{"formula": "trigonal In₂GaTe₃", "sg": "P-3m1, #164", "case": "tin substitutional on gallium, 1 in 4", "xc": "GGA-PBEsol", "near-Fermi-level density of states (DOS, window half-width ≈ 0.4 eV) [states/eV per atom]": 0.446}